Computed values

Calculations on CaP2N4 in Cc, no. 9 with r2SCAN meta-GGA yield a Raman shift of the strongest line of 770 cm-1, an area percentage of the strongest Raman peak of 21, a Raman scattering efficiency of the most intense mode of 69 ×10⁻⁹ per cm per sr, a total Raman efficiency S_tot of 330 ×10⁻⁹ per cm per sr and an isotropic average of the electronic dielectric tensor of 4.17. Calculations on SrSbF5 in Pbcm, no. 57 with r2SCAN meta-GGA yield a Raman shift of the strongest line of 522 cm-1, an area percentage of the strongest Raman peak of 42, a Raman scattering efficiency of the most intense mode of 50 ×10⁻⁹ per cm per sr, a total Raman efficiency S_tot of 120 ×10⁻⁹ per cm per sr and an isotropic average of the electronic dielectric tensor of 2.50.